First-principles data

Compound, Symmetry, System, Theory, "E − E_ref (RPBE, ref: lower-energy structure in the trial report) [meV per atom]"
orthorhombic calcium manganese oxide (CaMn2O4), No. 43, compare: structure, RPBE against the same structure relaxed again, 7
orthorhombic intermetallic LuMg2, No. 63, compare: structure, RPBE against the same structure, 25
PaAl3, Pm-3m, compare: structure, RPBE against the same structure relaxed again, 15
B2 GaNi, No. 221, compare: structure, RPBE against the same structure relaxed again, 54
YAl2, I41/amd, compare: structure, RPBE against the same structure relaxed again, 116